Fe6SnAs in P-6m2 by GGA-PBE -> volume 13.3 Å3/atom
tetragonal MgSe2Te3Zn4 in I-4m2, No. 119 by PET-MAD-S 1.6 (machine-learned potential) -> arithmetic mean of the Voigt and Reuss shear moduli 23.75 GPa, VRH-averaged elastic modulus E 61.42 GPa, C11 86.78 GPa, C12 22.03 GPa, C13 39.76 GPa, C33 68.47 GPa
monoclinic S5Te3Zr4 in Pm, No. 6 by PBE+D3(BJ) -> mass density 5.078 g cm⁻³, average nearest-neighbor distance 2.629 Å, lattice constant a 6.439 Å, b lattice parameter 3.713 Å, cell length c 12.43 Å, conventional unit-cell parameter β 92.02 °
SnPSe3 in P21/c by GGA-PBE -> min. P–1NN distance 2.204 Å, longest P–neighbour distance in the first coordination sphere 2.262 Å
hexagonal Pt6Si6Ti in P6/mmm, No. 191, at 10 GPa by GGA-PBE -> DOS within ~0.4 eV of EF 0.516 states/eV per atom, spin polarization around the Fermi energy 3.74 %, largest local magnetic moment (spin contribution) 0.306 μ_B
trigonal As5Ga6P in P3m1, No. 156, under biaxial strain of +1.2% in the (10-10) plane by GGA-PBEsol -> effective mass of electrons 0.03 m₀
monoclinic SSe5Sn6 in P2/m, No. 10, keeping the Pb6SSe5 lattice by GGA-PBE -> average nearest-neighbor distance 3.074 Å, average of the 6 shortest interatomic distances from the Sn site 3.092 Å
Fe6SnGe2Si3 in P3m1, +3.6% uniaxial strain along [0001], other dimensions held by GGA-PBEsol -> magnetic moment 0.59 μB per atom